Simulation summary

With PBEsol on HSE06 geometries, we obtain for Tc on Si's site in diamond cubic Si (Fd-3m) (charge 0, spin 1/2, about D2d symmetry, nucleus: Tc with 4 Si at 2.37 Å, part of the defect and with the most spin) (remark: transition-metal guests' couplings missed their lab check; another electronic state than HSE06's; not a gapped ground state in this method; the orbital term is left out, and may be large) an isotropic ⁹⁹Tc hyperfine coupling a of -3.10 MHz and an axial ⁹⁹Tc hyperfine coupling b (A∥ = a + 2b) of 0.10 MHz.
Calculations on Nb on Ga's site in ZnInGaO4 (R3m) (ordered model, charge +2, no free-carrier scattering, 1e20 defects/cm³) with r²SCAN + T-matrix and Boltzmann transport (remark: this method missed its lab check on dopants that give free carriers; the real, disordered material conducts heat much less well) yield an average phonon-defect scattering rate at 0.5 THz due to the mass difference only of 0.00063 ns⁻¹, an average phonon-defect scattering rate at 1 THz due to the mass difference only of 0.010 ns⁻¹, an average phonon-defect scattering rate at 1.5 THz due to the mass difference only of 0.056 ns⁻¹, an average phonon-defect scattering rate at 2 THz due to the mass difference only of 0.18 ns⁻¹, an average phonon-defect scattering rate at 3 THz due to the mass difference only of 0.39 ns⁻¹ and an average phonon-defect scattering rate at 4 THz due to the mass difference only of 3.7 ns⁻¹.
Calculations on the H_{i}-Mg_{Si} complex in alpha-quartz silica (P3_221) (charge state -1, C1 symmetry) with HSE06 at r²SCAN's lattice yield a bond length r(H–O) at the defect centre (72-site cell, one-point Brillouin-zone sampling) of 0.970 Å and a r(H···O) (defect H to nearest acceptor it faces, 72-site cell, 1×1×1 k-mesh) of 2.309 Å.
With r²SCAN+rVV10, we obtain for a surface O atom (bonded to 2 Hf, and to C of the adsorbate; 0.1 Å above the adsorbate-free surface's top heavy atom) beside reacted hexafluorobutadiene (split into C4F5 (on Hf and O) and F (on Hf)) on pristine monoclinic HfO2(-111) (θ = 0.76 nm⁻²) (remark: other products may be lower) a min. O-Hf bond distance of 2.19 Å, a maximum O–Hf bond length of 2.25 Å and an O(surface)-C(adsorbate) bond distance of 1.33 Å.